compound	space group	method	single-crystal elastic constant C33 [GPa]	single-crystal elastic constant C44 [GPa]	ν (Hill average)	longitudinal wave velocity of the polycrystalline aggregate [km s⁻¹]	transverse elastic wave velocity in the polycrystal [km s⁻¹]	Debye temperature (elastic) [K]
BaPbHf₂O₆	P4/mmm	GGA-PBEsol	353.2	80.42	0.265	5.733	3.240	444.1